r²SCAN ΔSCF on r²SCAN+rVV10 geometries run on bare Rh(111), surface Rh atom (bonded to 9 Rh, and to P of the adsorbate; 0.1 Å above the adsorbate-free surface's top heavy atom) beside intact adsorbed PCl3, coverage 1.01 per nm² (remark: its lab check passed, but had no case like this; at best metastable, as a reacted form is lower) finished: BE(Rh 3d5/2) relative to the Fermi edge with single-line experimental calibration = 307.50 eV, Rh 3d5/2 binding energy shift relative to the substrate peak = 0.29 eV, Rh 3d5/2 initial-state shift vs. the substrate line = -0.04 eV, final-state relaxation term in BE(Rh 3d5/2) − BE(substrate Rh 3d5/2) = 0.33 eV